| formula | system | method | remark | result |
|---|---|---|---|---|
| rutile SnO2 (110) with no adsorbates | reaction Hf(NMe2)4 → Hf(NMe2)3* + NMe2* (dissociative adsorption), slab model with a 1.29 nm² lateral cell | r2SCAN+rVV10 | an electron probably moves on adsorption; charge probably enters the slab's conduction band, so it's sensitive to the k-mesh and method; sensitive to the slab's thickness; the surface has already gained unpaired spins | zero-point correction to the adsorption energy before reaction -0.02 eV |
| Si(111) covered by 1 ML F (one per top Si atom) | etch step (*Si)2SiF2 + Br(g) → (*Si)SiBrF2 + *Si• (Br• breaking the Si-Si back bond; once the site has reacted with 1 F2), periodic surface cell, 1.15 nm² in area | r2SCAN+rVV10 | an adsorbed atom starts beneath the surface; without the halogen atom's spin-orbit coupling | zero-point correction to the adsorption energy before reaction 0 eV |
| otherwise H-passivated C(110) diamond surface | reaction H(g) + SiH3* → SiH2* + H2(g) (abstraction by a radical) at a surface C atom, H on an adjacent C, 1.07 nm² surface cell | r2SCAN+rVV10 | - | zero-point correction to the adsorption energy before reaction 0.02 eV; zero-point correction to the reaction energy (from the separated reactants to the separated products) 0.01 eV |
| AlN(10-10) surface with one NH2 on every surface Al atom and one H on every surface N atom | etch step *Al + *NH2 + HCl(g) → *Al-Cl + NH3(g) (HCl turning NH2 into NH3; once the site has reacted with 1 HCl), simulation box with 0.93 nm² in-plane area | r2SCAN+rVV10 | - | zero-point correction to the adsorption energy before reaction 0.03 eV |
| monolayer MoS2, with one top S in 16 missing | reaction TiCl4 → TiCl3* + Cl* (dissociative adsorption), slab model with a 1.40 nm² lateral cell | r2SCAN+rVV10 | - | zero-point correction to the adsorption energy before reaction 0.01 eV |
| amorphous AlOF model | ligand transfer F* + BBr3 → Br* + BFBr2, which hands Br to a top Al atom (originally bonded to 4 F and 2 O), periodic surface cell, 1.39 nm² in area | r2SCAN+rVV10 | one site of one small amorphous model; the starting site has a lower form | zero-point correction to the adsorption energy before reaction 0.03 eV; zero-point correction to the reaction energy (from the separated reactants to the separated products) 0.01 eV |
| InP(110) (clean surface) | reaction In(CH3)3(g) → In(CH3)2* + CH3* (dissociative adsorption; In(CH3)2 goes to the P atom and CH3 to the In atom) at two top atoms that face each other across a trough (bare In and bare P), simulation box cross-sectional area: 1.47 nm2 | r2SCAN+rVV10 | - | zero-point correction to the adsorption energy before reaction 0.01 eV; zero-point correction to the reaction energy (from the separated reactants to the product) 0.01 eV |
| SiO2(101) (α-cristobalite, 4.9 single silanols/nm²) | reaction O-AlMe(OH)* + H2O → O-Al(OH)2* + CH4 (co-reactant's ligand exchange; following O-H* + AlMe3 → O-AlMe2* + CH4 and then O-AlMe2* + H2O → O-AlMe(OH)* + CH4; the grafted Al is bonded to one O and one OH of the surface), simulation box cross-sectional area: 1.63 nm2 | r2SCAN+rVV10 | includes a rearrangement of the surface | zero-point correction to the adsorption energy before reaction 0.13 eV |
| Br/Ge(100)-(2×1) with Br-Ge-Ge-Br dimers | etch step H(g) → H (on the site's neighbour Ge), with the surface's Ge-Ge parted (the first reaction of H• near the Ge-Ge back bond of (*Ge)2(*GeBr)GeBr), simulation box with 1.28 nm² in-plane area | r2SCAN+rVV10 | - | zero-point correction to the adsorption energy before reaction 0.03 eV; zero-point correction to the reaction energy (from the separated reactants to the product) 0.18 eV |
| 4H-SiC(000-1):H (1 ML, one H per top C atom) | etch step (*Si)3CH + Br(g) → (*Si)3C• + HBr(g) (Br• taking H), periodic surface cell, 0.98 nm² in area | r2SCAN+rVV10 | on the hexagonally stacked one of this polytype's two terraces; the gas has taken charge in one state, which semilocal DFT tends to put too low; without the halogen atom's spin-orbit coupling | zero-point correction to the adsorption energy before reaction -0.01 eV |
| clean ZnS(110) in the B3 (zinc-blende) structure | etch step *Zn + *SH + HBr(g) → *Zn-Br + H2S(g) (HBr turning SH into H2S; once the site has reacted with 1 HBr), periodic surface cell, 1.22 nm² in area | r2SCAN+rVV10 | - | zero-point correction to the adsorption energy before reaction 0.01 eV; zero-point correction to the reaction energy (from the separated reactants to the separated products) 0.00 eV |
| hydroxylated monoclinic HfO2(-111), with 2.3 terminal OH and 2.3 bridging OH per nm² | reaction O-H* + AsCl3 → O-AsCl2* + HCl (first ligand exchange), 1.31 nm² cell | r2SCAN+rVV10 | includes a rearrangement of the surface; the reference surface relaxed to a lower form; the surface rearranged as it relaxed | zero-point correction to the adsorption energy before reaction 0.01 eV |
| clean GaP(110) surface | etch step *GaCl + HCl(g) → *GaCl-Cl + H (on 1 P), where Cl is shared with Ga (HCl splitting its H-Cl bond; once the site has reacted with 1 HCl), periodic surface cell, 1.25 nm² in area | r2SCAN+rVV10 | - | zero-point correction to the adsorption energy before reaction 0.04 eV; zero-point correction to the reaction energy (from the separated reactants to the product) 0.08 eV |
| bare TiC(100) | etch step CH3F(g) → CH3 (on 1 Ti) + F (on 1 Ti) (CH3F breaking its C-F bond), 1.21 nm² cell | r2SCAN+rVV10 | - | zero-point correction to the adsorption energy before reaction 0.04 eV; zero-point correction to the reaction energy (from the separated reactants to the product) -0.11 eV |
| pristine Cu2O(111) | etch step *Cu + *OH + HCl(g) → *Cu-Cl + H2O(g) (HCl turning OH into H2O; once the site has reacted with 1 HCl), simulation box with 1.24 nm² in-plane area | r2SCAN+rVV10 | other bonds change too; the surface is metastable, as it has a lower form | zero-point correction to the adsorption energy before reaction 0.02 eV; zero-point correction to the reaction energy (from the separated reactants to the separated products) 0.02 eV |
| LiF(100) | ligand transfer F* + Al(C2H5)3 → C2H5* + AlF(C2H5)2, which hands C2H5 to a top Li atom (originally bonded to 5 F), 1.18 nm² cell | r2SCAN+rVV10 | - | zero-point correction to the adsorption energy before reaction 0.01 eV; zero-point correction to the reaction energy (from the separated reactants to the separated products) -0.02 eV |